With TASK on r²SCAN geometries, we obtain for β-Ga2O3:Mo (C2/m) with [Mo] = 1.6×10²¹ cm⁻³ (4.17% of the Ga sites) (ordered array of neutral impurities, 6 nearest-neighbor O, pure host's r2SCAN lattice, spin-orbit coupling neglected) (remark: not checked against measurements) a calculated mean energy of the lowest majority-spin Mo d level in the gap (above the valence band edge) of 2.52 eV, a calculated bottom of the lowest majority-spin Mo d level in the gap (above the valence band edge) of 2.49 eV, a calculated top of the lowest majority-spin Mo d level in the gap (above the valence band edge) of 2.54 eV, a filling of the lowest majority-spin Mo d level in the gap of 100 % and a share on Mo of the lowest majority-spin Mo d level in the gap of 82 %.

With TASK on r²SCAN geometries, we obtain for SnO2 (P42/mnm) with Mo on 3.12% of the Sn sites (8.6×10²⁰ cm⁻³) (periodic array of neutral dopants, at the undoped r2SCAN lattice, no spin-orbit coupling) (remark: not checked against measurements) a calculated mean energy of the lowest majority-spin Mo d level in the gap (above the valence band edge) of 1.62 eV, a calculated bottom of the lowest majority-spin Mo d level in the gap (above the valence band edge) of 1.61 eV, a calculated top of the lowest majority-spin Mo d level in the gap (above the valence band edge) of 1.62 eV, a filling of the lowest majority-spin Mo d level in the gap of 100 % and a share on Mo of the lowest majority-spin Mo d level in the gap of 77 %.